{"compound": "alpha-cristobalite SiO2(101) with 4.9 surface NH2 sites/nm²", "system": "(dimethylamino)trimethylsilane adsorbed, 1.63 nm² periodic slab model", "method": "ωB97M-V//r2SCAN+rVV10", "remark": "not checked against measurements; the slab has a lower form; the surface is metastable, as it has a lower form", "energy change on adsorption of the intact molecule (negative if bound) [eV]": -0.68}
{"compound": "bare Cu(111)", "system": "dichlorobis(cyclopentadienyl)hafnium adsorbed on a full inhibitor layer of acetic acid (bound by AcOH → C2H3O2* + ½ H2; 6.7 per nm²), 1.48 nm² cell", "method": "optB88-vdW//r2SCAN+rVV10", "remark": "not checked against measurements", "energy change on adsorption of the intact molecule (negative if bound) [eV]": -0.56}
{"compound": "clean TiN(100)", "system": "tris(dimethylamino)(methyl)silane adsorbed, 1.16 nm² periodic slab model", "method": "RPBE//r2SCAN+rVV10", "remark": "not checked against measurements", "energy change on adsorption of the intact molecule (negative if bound) [eV]": 1.29}
{"compound": "clean W(110) surface", "system": "tetrakis(dimethylamido)molybdenum adsorbed on a full inhibitor layer of butanethiol (bound by BuSH → C4H9* + S* + ½ H2; 2.7 per nm²), less one molecule per cell,, 1.48 nm² periodic slab model", "method": "rev-vdW-DF2//r2SCAN+rVV10", "remark": "not checked against measurements; it binds more strongly between the inhibitors; its electronic state is in doubt", "energy change on adsorption of the intact molecule (negative if bound) [eV]": -1.08}